First-principles data

Within PBE, a neutral aluminum vacancy defect (Vac<sub>Al</sub>) in AlAs (#119) (+1.5% biaxial strain in the (001) plane, 32-atom supercell) is found to have a mean outward shift of the defect site's first shell of neighbours of -0.057 Å and a largest shift of a host atom of 0.064 Å.
Ga<sub>5</sub>InAs<sub>6</sub> (#156) was studied in r2SCAN, where its lattice constant a equals 4.059 Å and its lattice constant c equals 19.92 Å.